rev-vdW-DF2 run on HCHO on CO/Ir(111) at a precoverage of 7.8 CO/nm², 1.03 nm² cell (remark: the layer rearranges into a higher form than its reference, and a lower one may exist) finished: d_min(C–Ir), adsorbate C to surface Ir = 2.15 Å, d_min(O–Ir), adsorbate O to surface Ir = 2.01 Å, longest C–H bond in the adsorbed species = 1.11 Å, adsorbate C–O bond length = 1.38 Å